First-principles data

formula; symmetry; functional; electron effective mass [m_e]
ordered TiSn0.5Si0.5O4; Imm2; r2SCAN; 1.67